Computed values

r2SCAN+rVV10 on rev-vdW-DF2 geometries run on bare La2O3(0001) in its hexagonal polymorph, ordered monolayer of the alcohol C8H18O (R-OH → RO* + H*, R = octyl, H* on a surface anion), molecules packed at 2.99 per nm², 2 to a cell (remark: not checked against measurements; includes a rearrangement of the surface) finished: reaction energy per molecule relative to the uncoated surface and gas-phase molecules (negative = favorable) = -1.86 eV
rev-vdW-DF2 run on bare monoclinic ZrO2(-111), ordered monolayer of the carboxylic acid C12H25NO2 (R-COOH → RCOO* + H*, R = 11-aminoundecyl, H* on a surface anion), 2.25 molecules per nm², 1 per cell (remark: not checked against measurements) finished: reaction energy per molecule relative to the uncoated surface and gas-phase molecules (negative = favorable) = -3.20 eV, areal reaction energy ΔE/A (uncoated surface and gas as reference, ΔE < 0 favorable) = -7.2 eV/nm²
optB88-vdW on rev-vdW-DF2 geometries run on pristine (0001) facet of Re, ordered monolayer of the thiol C6H6S (R-SH → RS* + ½ H2, R = phenyl), molecules packed at 4.36 per nm², 2 to a cell (remark: not checked against measurements) finished: reaction energy per molecule relative to the uncoated surface and gas-phase molecules (negative = favorable) = -2.23 eV
BEEF-vdW on rev-vdW-DF2 geometries run on clean rutile TiO2(110) slab, ordered monolayer of the carboxylic acid C5H10O2 (R-COOH → RCOO* + H*, R = butyl, H* on a surface anion), molecules packed at 3.49 per nm², 2 to a cell (remark: not checked against measurements; sensitive to the slab's thickness; protons moved, so the layer isn't quite the equation's product) finished: reaction energy per molecule relative to the uncoated surface and gas-phase molecules (negative = favorable) = -1.42 eV
rev-vdW-DF2 run on bare Mo(110), ordered monolayer of C6H6O (R-OH → RO* + ½ H2, R = phenyl), 4.77 molecules per nm², 2 per cell (remark: not checked against measurements) finished: reaction energy per molecule relative to the uncoated surface and gas-phase molecules (negative = favorable) = -1.98 eV, areal reaction energy ΔE/A (uncoated surface and gas as reference, ΔE < 0 favorable) = -9.5 eV/nm², work function of the bare surface = 4.84 eV
BEEF-vdW on rev-vdW-DF2 geometries run on bare monoclinic HfO2(001) substrate, ordered monolayer of the sulfonic acid C10H5F17O3S (R-SO3H → RSO3* + H*, R = 1H,1H,2H,2H-perfluorodecyl, H* on a surface anion), molecules packed at 3.79 per nm², 1 to a cell (remark: not checked against measurements; the surface may rebuild to a lower form) finished: reaction energy per molecule relative to the uncoated surface and gas-phase molecules (negative = favorable) = -3.10 eV
r2SCAN+rVV10 on rev-vdW-DF2 geometries run on pristine (0001) facet of Ru, ordered monolayer of the carboxylic acid C12H22O2 (R-COOH → RCOO* + ½ H2, R = undec-10-enyl), molecules packed at 5.29 per nm², 1 to a cell (remark: not checked against measurements) finished: reaction energy per molecule relative to the uncoated surface and gas-phase molecules (negative = favorable) = -2.23 eV, work function of the bare surface = 5.16 eV
rev-vdW-DF2 run on pristine (110) face of RuAl, ordered monolayer of the carboxylic acid C13H26O2 (R-COOH → RCOO* + ½ H2, R = dodecyl), molecules packed at 3.99 per nm², 1 to a cell (remark: not checked against measurements; r2SCAN+rVV10's magnetism here may be an artefact) finished: reaction energy per molecule relative to the uncoated surface and gas-phase molecules (negative = favorable) = -2.25 eV, areal reaction energy ΔE/A (uncoated surface and gas as reference, ΔE < 0 favorable) = -9.0 eV/nm², work function of the bare surface = 4.95 eV
optB88-vdW on rev-vdW-DF2 geometries run on bare Al(111), ordered monolayer of the phosphonic acid C6H7O3P (R-PO(OH)2 → RPO3* + H2, R = phenyl), 3.63 molecules per nm², 1 per cell (remark: not checked against measurements; a thicker slab binds a little more weakly) finished: reaction energy per molecule relative to the uncoated surface and gas-phase molecules (negative = favorable) = -3.85 eV
BEEF-vdW on rev-vdW-DF2 geometries run on bare tetragonal SrTiO3(001), TiO2-ended, ordered monolayer of the sulfonic acid C18H38O3S (R-SO3H → RSO3* + H*, R = octadecyl, H* on a surface anion), 3.3 molecules per nm², 1 per cell (remark: not checked against measurements) finished: reaction energy per molecule relative to the uncoated surface and gas-phase molecules (negative = favorable) = -3.56 eV
rev-vdW-DF2 run on pristine (111) facet of Ag, ordered monolayer of the phosphonic acid C2H7O3P (R-PO(OH)2 → RPO3H* + ½ H2, R = ethyl), molecules packed at 3.97 per nm², 2 to a cell (remark: not checked against measurements) finished: reaction energy per molecule relative to the uncoated surface and gas-phase molecules (negative = favorable) = -1.24 eV, areal reaction energy ΔE/A (uncoated surface and gas as reference, ΔE < 0 favorable) = -4.9 eV/nm², work function of the bare surface = 4.79 eV
optB88-vdW on rev-vdW-DF2 geometries run on wurtzite ZnO, clean (10-10) surface, ordered monolayer of the sulfonic acid C10H5F17O3S (R-SO3H → RSO3* + H*, R = 1H,1H,2H,2H-perfluorodecyl, H* on a surface anion), molecules packed at 1.99 per nm², 1 to a cell (remark: not checked against measurements) finished: reaction energy per molecule relative to the uncoated surface and gas-phase molecules (negative = favorable) = -3.94 eV
optB88-vdW on rev-vdW-DF2 geometries run on pristine (111) facet of Ir, ordered monolayer of the amine C18H39N (R-NH2 → RNH2*, R = octadecyl), molecules packed at 4.49 per nm², 2 to a cell (remark: not checked against measurements; a thicker slab probably binds a little more strongly) finished: reaction energy per molecule relative to the uncoated surface and gas-phase molecules (negative = favorable) = -3.12 eV
rev-vdW-DF2 run on α-Al2O3 (surface orientation (1-102), no adsorbates), ordered monolayer of the thiol C12H26S (R-SH → RS* + H*, R = dodecyl, H* on a surface anion), molecules packed at 4.11 per nm², 1 to a cell (remark: not checked against measurements) finished: reaction energy per molecule relative to the uncoated surface and gas-phase molecules (negative = favorable) = -2.42 eV, areal reaction energy ΔE/A (uncoated surface and gas as reference, ΔE < 0 favorable) = -9.9 eV/nm²
r2SCAN+rVV10 on rev-vdW-DF2 geometries run on pristine (10-10) face of AlN, ordered monolayer of the thiol C7H8S (R-SH → RS* + H*, R = benzyl, H* on a surface anion), molecules packed at 2.59 per nm², 2 to a cell (remark: not checked against measurements) finished: reaction energy per molecule relative to the uncoated surface and gas-phase molecules (negative = favorable) = -3.76 eV
optB88-vdW on rev-vdW-DF2 geometries run on bare β-Ga2O3(010), ordered monolayer of the phosphonic acid C6H7O3P (R-PO(OH)2 → RPO3H* + H*, R = phenyl, H* on a surface anion), molecules packed at 4.37 per nm², 3 to a cell (remark: not checked against measurements; the uncoated surface has a lower, rebuilt form; protons moved, so the layer isn't quite the equation's product) finished: reaction energy per molecule relative to the uncoated surface and gas-phase molecules (negative = favorable) = -3.71 eV
BEEF-vdW on rev-vdW-DF2 geometries run on pristine (111) facet of Rh, ordered monolayer of the thiol C12H10S (R-SH → RS* + ½ H2, R = biphenyl-4-yl), molecules packed at 4.6 per nm², 2 to a cell (remark: not checked against measurements) finished: reaction energy per molecule relative to the uncoated surface and gas-phase molecules (negative = favorable) = -1.66 eV, work function of the bare surface = 5.36 eV
rev-vdW-DF2 run on pristine (111) facet of Au, ordered monolayer of the phosphonic acid C11H23O3P (R-PO(OH)2 → RPO3H* + ½ H2, R = undec-10-enyl), molecules packed at 3.43 per nm², 1 to a cell (remark: not checked against measurements; without the herringbone reconstruction) finished: reaction energy per molecule relative to the uncoated surface and gas-phase molecules (negative = favorable) = -1.23 eV, areal reaction energy ΔE/A (uncoated surface and gas as reference, ΔE < 0 favorable) = -4.2 eV/nm², work function of the bare surface = 5.46 eV
optB88-vdW on rev-vdW-DF2 geometries run on pristine (0001) facet of Co, ordered monolayer of the alcohol C10H5F17O (R-OH → RO* + ½ H2, R = 1H,1H,2H,2H-perfluorodecyl), molecules packed at 3.81 per nm², 2 to a cell (remark: not checked against measurements) finished: reaction energy per molecule relative to the uncoated surface and gas-phase molecules (negative = favorable) = -1.95 eV
optB88-vdW on rev-vdW-DF2 geometries run on pristine (10-10) face of GaN, ordered monolayer of the carboxylic acid C13H23F3O2 (R-COOH → RCOO* + H*, R = 12,12,12-trifluorododecyl, H* on a surface anion), molecules packed at 4.06 per nm², 2 to a cell (remark: not checked against measurements) finished: reaction energy per molecule relative to the uncoated surface and gas-phase molecules (negative = favorable) = -4.59 eV
optB88-vdW on rev-vdW-DF2 geometries run on pristine (111) facet of Pt, ordered monolayer of the carboxylic acid C7HF5O2 (R-COOH → RCOO* + ½ H2, R = pentafluorophenyl), molecules packed at 3 per nm², 1 to a cell (remark: not checked against measurements) finished: reaction energy per molecule relative to the uncoated surface and gas-phase molecules (negative = favorable) = -0.74 eV
rev-vdW-DF2 run on bare CoSi2(111), ending in a Si-Co-Si trilayer, ordered monolayer of the thiol C4H10S (R-SH → RS* + ½ H2, R = butyl), molecules packed at 3.28 per nm², 2 to a cell (remark: not checked against measurements) finished: reaction energy per molecule relative to the uncoated surface and gas-phase molecules (negative = favorable) = -1.69 eV, areal reaction energy ΔE/A (uncoated surface and gas as reference, ΔE < 0 favorable) = -5.5 eV/nm², work function of the bare surface = 5.32 eV
BEEF-vdW on rev-vdW-DF2 geometries run on bare rutile SnO2(110), ordered monolayer of the sulfonic acid C18H38O3S (R-SO3H → RSO3* + H*, R = octadecyl, H* on a surface anion), 4.66 molecules per nm², 2 per cell (remark: not checked against measurements; sensitive to the slab's thickness; not every molecule is bonded to the surface) finished: reaction energy per molecule relative to the uncoated surface and gas-phase molecules (negative = favorable) = -2.78 eV
optB88-vdW on rev-vdW-DF2 geometries run on bare Ta(110), ordered monolayer of the phosphonic acid C11H23O3P (R-PO(OH)2 → RPO3H* + ½ H2, R = undec-10-enyl), 3.72 molecules per nm², 2 per cell (remark: not checked against measurements) finished: reaction energy per molecule relative to the uncoated surface and gas-phase molecules (negative = favorable) = -4.38 eV